[GGA-PBEsol] Pb₂Mn [I4/mcm, tetragonal] (remark: not the ground state): formation energy from the elements = 0.26 eV/atom